Computed values

Q: What does r²SCAN+rVV10 give for Fm-3m Al(111) on P63/mmc Sc2O2S(0001) (remark: this method failed a lab check: work of separation)?
A: The work of separation is 0.720 J/m².

Q: What does r²SCAN+rVV10 give for MgF2 (100) on Sc2Se3 (001)?
A: The work of separation is 0.687 J/m², the shortest distance across is 1.99 Å and the interface dipole is -0.664 eV.